Computed values

According to DFT-HSE06, a pair made of a vanadium-for-Si substitution and a F interstitial defect in 4H-CSi (P6_3mc, no. 186) has an E(-/2-) - E_VBM of 2.36 eV and an E_CBM - E(-/2-) of 0.78 eV.

In the lab, La2O3 (P-3m1) shows an electron affinity of 1.9 eV. At the DFT-r2SCAN level, a (110)-oriented surface of C-type La2O3 (LaO2 termination above O, from the bulk band edges) shows an electron affinity (EA) of 0.60 eV.

According to r²SCAN+U, the (001) surface of Mn3(BO3)2 (Pnnm) (ending in Mn over 2 O, from the bulk band edges) has an ionization potential of 4.78 eV.

At the DFT-r2SCAN level, a (001)-oriented surface of Ba2BiIr3O12 (C2/m, no. 12) (Ba termination above 2 O) shows a WF of 4.04 eV.